First-principles data

We ran r2SCAN on Ni4IrGa5 in P4/mmm and found that its 4p orbital population per Ga atom (occupied states) is 2.4 and its Ga 4p-band center vs. EF (occupied states) is -4.93 eV.